Computed values

Crystal, System, Functional, Remark, Result
bare Ru(0001), "Cl atom (bonded to Zr, and to 2 Ru of the surface; one of 2 alike) of intact adsorbed ZrCl4, coverage 0.99 per nm²", PBEsol ΔSCF on r2SCAN+rVV10 geometries, not checked against measurements, Cl 2p3/2 XPS chemical shift referenced to Cl bonded to Zr in the free ZrCl4 molecule after addition of the adsorbate-free surface's work function -1.76 eV
substitutional Ru on the Ti site in amorphous TiSi, mean over sites, RPBE on r2SCAN geometries, not checked against measurements; a learned potential made the glass, substitutional energy with respect to bulk ruthenium and bulk titanium 0.24 eV